Calculated properties

MgAl (space group P4/mmm, #123) by r2SCAN+rVV10 → ħω_p,a 9.79 eV, plasma energy along the b direction 9.79 eV, intraband plasma frequency for c-axis polarisation 8.89 eV, highest Drude plasma frequency along any direction 9.79 eV